## Be-doped AlP (F-43m, 7.6×10²⁰ cm⁻³, 3.12% of Al sites substituted), periodic array of neutral dopants, at the undoped r2SCAN lattice, no spin-orbit coupling
TASK on r2SCAN geometries results
remark: the same calculation in HSE06 missed its lab check
hole optical mass from rigid-band filling of the pure host to the same carrier concentration: 0.631 m₀
unscreened free-carrier plasma energy from rigid emptying of the undoped host's valence bands to the same hole concentration: 1.29 eV

## P-4m2 phase of InAlP2 with beryllium substituted for 3.12% of its indium atoms (3.4×10²⁰ dopants per cm³), ordered alloy, periodic array of neutral dopants, at the undoped r2SCAN lattice, no spin-orbit coupling
TASK on r2SCAN geometries results
remark: the same calculation in HSE06 missed its lab check
hole optical mass from rigid-band filling of the pure host to the same carrier concentration: 0.580 m₀
unscreened free-carrier plasma energy from rigid emptying of the undoped host's valence bands to the same hole concentration: 0.899 eV

## SrTiO3 in the cubic Pm-3m structure with 2.08% of the O atoms replaced by H (1.0×10²¹ cm⁻³), periodic array of neutral dopants, at the undoped r2SCAN lattice, no spin-orbit coupling
LAK on r2SCAN geometries results
remark: the same calculation in HSE06 missed its lab check
optical effective mass of the undoped host in the rigid-band approximation at the same electron concentration: 0.769 m₀
unscreened plasma frequency ħω_p (rigid-band model of the undoped host, same electron density): 1.37 eV

## Zn-doped SiGe (F-43m, 7.3×10²⁰ cm⁻³, 3.12% of Si sites substituted), ordered alloy, periodic array of neutral dopants, at the undoped r2SCAN lattice, no spin-orbit coupling
HSE06 on r2SCAN geometries results
remark: this method missed its lab check
hole optical mass from rigid-band filling of the pure host to the same carrier concentration: 0.349 m₀
unscreened free-carrier plasma energy from rigid emptying of the undoped host's valence bands to the same hole concentration: 2.41 eV